Computed values

With HSE06, we obtain for Cl on C's site next to vanadium (V, which isn't a vacancy) on Si's site in 4H-SiC (P63mc) (4H polytype, charge +3, spin 1/2, on the quasi-cubic site of C and the quasi-cubic site of Si, about Cs symmetry, nucleus: C with 3 Si at 1.86 to 1.87 Å and 1 V at 1.95 Å, 1.95 Å from the atom with the most spin, mean of 2 alike) a principal ¹³C hyperfine value (smallest in size) of -6.68 MHz, a principal ¹³C hyperfine value (middle in size) of -16.1 MHz, a principal ¹³C hyperfine value (largest in size) of -17.4 MHz and a core-polarization part of the isotropic ¹³C hyperfine coupling of 0.23 MHz.

Calculations on As on N's site in wurtzite InN (P63mc) (neutral, 1e20 defects/cm³, averaged over directions) with HSE06 (partly with r2SCAN force constants) + T-matrix and Boltzmann transport (remark: the same calculation in r2SCAN missed its lab check) yield a lattice thermal conductivity at 200 K of 88.3 W/(m K), a lattice thermal conductivity at 400 K of 49.5 W/(m K) and a lattice thermal conductivity at 600 K of 34.5 W/(m K).

Calculations on TiO2 (anatase, 16 f.u.) with Ti partially replaced by 1 Er and 1 Ta (relaxed to zero stress, lowest-energy configuration sampled, SG P1) with HSE06 on r2SCAN+rVV10 geometries (remark: not checked against measurements; 4f levels left out) yield a calculated band gap of 3.66 eV.

With r2SCAN+rVV10, we obtain for Nb(110) slab, initially bare, with N surface coverage of 1.1 atoms per square nanometre (0.92 nm² supercell) (remark: from a provisional projection) a mean ICOHP of the intact back bonds to Nb before the modification (surface Nb bonded to 1 N of the added atoms) of -2.07 eV and a mean ICOHP of the intact back bonds to Nb after the modification (surface Nb bonded to 1 N of the added atoms) of -1.77 eV.